Computed values

1. adsorbate-free Pd (111) facet, F atom (bonded to 2 Pd of the surface) of reacted ClF3 (split into Cl (on Pd) and 3 × F (on Pd)), adsorbate coverage of 0.95 per nm²: r2SCAN+rVV10 (remark: other products may be lower) closest F–Pd contact distance to the surface 2.13 Å, maximum F–Pd bond distance to the substrate 2.14 Å, height above the topmost non-hydrogen atom of the adsorbate-free surface 1.5 Å